Simulation summary

When CaZn4S5 (space group I-4m2) (on the lattice of CaZn4Se5) is calculated with TASK, the calculated bandgap energy is 3.31 eV.
When Sn3Te5Se (space group R3) is calculated with rVV10, the mass per unit volume is 6.237 g/cm³, the mean nearest-neighbour distance is 3.000 Å, the unit-cell parameter a is 7.605 Å, the cell length c is 17.11 Å, the average nearest-neighbor distance around Se (CN = 3) is 2.878 Å and the average nearest-neighbor distance around Te (CN = 3) is 3.119 Å.
When HfTa4 (space group C2/m) is calculated with r2SCAN meta-GGA, the lowest zone-centre optic mode frequency (negative when imaginary) is 44.88 cm⁻¹.
When CoMgSb (space group F-43m) is calculated with HISS, the calculated bandgap energy is 0.00 eV.
We ran PET-OMat-S (machine-learned potential) on antiperovskite Mn3ZnN (space group Pm-3m) and found that its enthalpy of formation is -0.27 eV per atom.
We ran DFT-LDA on Cu2CdSnSeTe3 (space group Cm) (uniaxially strained by +3% along [010]) and found that its cell volume per atom is 27.8 Å3/atom.
We ran GGA-PBEsol on CsRbCaH4 (space group I4mm) and found that its cell volume per atom is 21.5 Å3/atom.
When Y2CBr2 (space group R-3m) is calculated with rVV10, the lowest zone-centre optic mode frequency (negative when imaginary) is 76.49 cm⁻¹.
When YSc2InN4 (space group P4mm) (+1.5% biaxial strain in the (001) plane) is calculated with MS0, the strain energy per atom is 3.699 meV per atom and the average in-plane stress (tensile positive) is 4.835 GPa.
When Na2HgO2 (space group I4/mmm) (-1% uniaxial strain along [100]) is calculated with GGA-PBEsol, the strain energy per atom is 0.433 meV per atom and the σ (uniaxial, tension positive) is -0.717 GPa.
When Ga6N2P3As (space group P3m1) is calculated with GGA-PBEsol, the lowest zone-centre optic mode frequency (negative when imaginary) is 45.40 cm⁻¹.
We ran HISS on HgGaAlS3Se (space group P1) (-1% biaxial strain in the (010) plane) and found that its calculated Eg^dir is 3.001 eV.